Simulation summary

intermetallic AlNbRu₂Co₂ [Imm2]; r²SCAN+rVV10; volume: 13 Å³/atom
beryllium zinc selenide (BeZn₃Se₄) [P4̄3m]; MS-B86bl; volume: 22 Å³/atom
In₃Ga₄P₆As [R3m], biaxially strained by +1% in the (0001) plane; HSE06 hybrid DFT; volume: 23 Å³/atom
intermetallic TiRuRhIn [F4̄3m]; PET-OMat-S (machine-learned potential); volume: 16 Å³/atom